Simulation summary

Ag solute at the fcc Cu Σ5 (001) twist boundary, 1.56 solute atoms per nm² | RPBE (remark: the same calculation in r2SCAN missed its lab check) | segregation energy from its most stable site in bulk Cu (negative if bound) (most stable site): -0.44 eV